Computed values

According to DFT (r2SCAN), MoTa$_2$Ti [No. 123] has a DOS(E$_F$) (with SOC) of 1.09 per eV per atom. At the DFT (r2SCAN) level, Ca$_5$CdPb$_3$ [No. 193] shows a DOS(E$_F$) (with SOC) of 0.64 per eV per atom. At the DFT (r2SCAN) level, B$_6$Co$_{21}$Re$_2$ [No. 225] shows a DOS(E$_F$) (with SOC) of 0.94 per eV per atom. According to DFT (r2SCAN), PtZr [No. 62] has a DOS(E$_F$) (with SOC) of 0.59 per eV per atom and an E$_{coh}$ (SOC) of 6.55 eV atom⁻¹. According to DFT (r2SCAN), InPt$_2$Pu$_2$ [No. 127] has a DOS(E$_F$) (with SOC) of 1.67 per eV per atom. At the DFT (r2SCAN) level, Si$_2$Te$_2$Zr$_5$ [No. 64] shows a DOS(E$_F$) (with SOC) of 0.32 per eV per atom. According to r2SCAN+rVV10, K$_2$PaPuSe$_4$ [No. 10] has a DOS(E$_F$) (with SOC) of 0.54 per eV per atom. At the DFT (r2SCAN) level, La$_3$Pt$_2$Ru [No. 123] shows a DOS(E$_F$) (with SOC) of 0.43 per eV per atom and an E$_{coh}$ (SOC) of 5.45 eV atom⁻¹. At the DFT (r2SCAN) level, Ta2CuAu [P4mm] shows a DOS(E$_F$) (with SOC) of 0.69 per eV per atom. According to DFT (r2SCAN), Sc6Bi2As [P-62m] has a DOS(E$_F$) (with SOC) of 0.56 per eV per atom. According to DFT (r2SCAN), Al$_4$Co$_2$Ir [No. 166] has a DOS(E$_F$) (with SOC) of 0.59 per eV per atom and an E$_{coh}$ (SOC) of 4.83 eV atom⁻¹. At the DFT (r2SCAN) level, Al$_4$Au$_6$Ca [No. 187] shows a DOS(E$_F$) (with SOC) of 0.30 per eV per atom. At the DFT (r2SCAN) level, Hf4ZnGa11 [P4mm] shows a DOS(E$_F$) (with SOC) of 0.22 per eV per atom. According to r2SCAN+rVV10, GeMnSe$_3$Tl [No. 11] has a DOS(E$_F$) (with SOC) of 0.33 per eV per atom. According to DFT (r2SCAN), SbTa$_5$ [No. 65] has a DOS(E$_F$) (with SOC) of 0.73 per eV per atom. According to DFT (r2SCAN), Ti5TaCo6 [Immm] has a DOS(E$_F$) (with SOC) of 0.63 per eV per atom and an E$_{coh}$ (SOC) of 5.24 eV atom⁻¹. According to r2SCAN+rVV10, Ba7InBi2O2 [I4/mmm] has a DOS(E$_F$) (with SOC) of 0.16 per eV per atom. At the DFT (r2SCAN) level, AlGaPt$_4$Sc$_2$ [No. 123] shows a DOS(E$_F$) (with SOC) of 0.43 per eV per atom. According to DFT (r2SCAN), Zr2IrPdCu2Al2 [P-4m2] has a DOS(E$_F$) (with SOC) of 0.50 per eV per atom. According to DFT (r2SCAN), Au$_3$Ca$_2$Ga$_4$In [No. 115] has a DOS(E$_F$) (with SOC) of 0.38 per eV per atom. According to DFT (r2SCAN), Au$_2$PtSc [No. 119] has a DOS(E$_F$) (with SOC) of 0.30 per eV per atom. According to DFT (r2SCAN), Ga$_3$Ir$_3$Ni [No. 65] has a DOS(E$_F$) (with SOC) of 0.46 per eV per atom. According to DFT (r2SCAN), BaCuNpS$_4$ [No. 11] has a DOS(E$_F$) (with SOC) of 0.28 per eV per atom. At the r2SCAN+rVV10 level, PdTaTe$_5$ [No. 63] shows a DOS(E$_F$) (with SOC) of 0.26 per eV per atom.